Computed values

Formula & Symmetry & Functional & Result \\
\hline
SnPbSi4C2Ge4 & Cm & r2SCAN & density of states within about 0.4 eV of the Fermi level 0.051 states/eV per atom; energy of mixing from SnSi2CGe2 and PbSi2CGe2 in the P3m1 structure -1.899 meV/atom \\
triclinic CuAg3In2 & P1, no. 1 & r²SCAN+rVV10 & density of states within about 0.4 eV of the Fermi level 0.267 states/eV per atom; energy of mixing from Ag2In and Cu2In in the C2/c structure 36.33 meV/atom \\
LaY2Al9 & R-3m & LDA & density of states within about 0.4 eV of the Fermi level 0.497 states/eV per atom \\
monoclinic La2IrAg & P21/m, no. 11 & r2SCAN & density of states within about 0.4 eV of the Fermi level 0.701 states/eV per atom \\
Pt3Pd3Ag3CdIn2 & Cmm2 & r2SCAN & density of states within about 0.4 eV of the Fermi level 0.269 states/eV per atom; shear modulus (Hill average) 46.53 GPa; Young's modulus (Hill average) 126.3 GPa; Poisson's ratio (Hill average) 0.357; longitudinal speed of sound in a polycrystal 4.011 km/s; transverse speed of sound in a polycrystal 1.889 km/s \\
monoclinic Zr4P2SeS3 & Pm, no. 6 & HSE03+SOC & density of states within about 0.4 eV of the Fermi level 0.286 states/eV per atom \\
monoclinic Ca2Mg2AgAu3Zn2 & C2, no. 5 & BEEF-vdW & density of states within about 0.4 eV of the Fermi level 0.447 states/eV per atom; energy of mixing from CaMgAu2Zn and CaMgAg2Zn in the I-4m2 structure -1.469 meV/atom \\
Zn3Y6Al2In & Immm & vdW-DF2 & density of states within about 0.4 eV of the Fermi level 0.672 states/eV per atom \\